Within WC, Cd2PtAg (space group P4/mmm) is found to have an average DOS within approximately ±0.2 eV of the Fermi level of 0.288 states/eV per atom.